Calculated properties

formula & symmetry & case & functional & remark & result \\
\hline
MgAl2O4 spinel & Fd-3m & Ag on Mg's site & DD-RSH-CAM & this method missed its lab check on levels & emission linewidth at 300 K for electron capture by the 0 charge state 0.78 eV \\
Zn$_4$SeS$_3$ & #215 & Fe at an interstitial site, ordered alloy & HSE06 & a lower state may be missing; this method missed its lab check on levels & emission linewidth at 300 K for electron capture by the +2 charge state 0.34 eV \\
GaAlSb2 & P-4m2 & Mo on Al's site, an ordered alloy & DD-RSH-CAM & - & emission linewidth at 300 K for electron capture by the +1 charge state 0.23 eV \\
rhombohedral YOF & R-3m & vanadium (V, which isn't a vacancy) on Y's site & HSE06 & this method missed its lab check on levels & emission linewidth at 300 K for electron capture by the +1 charge state 0.89 eV \\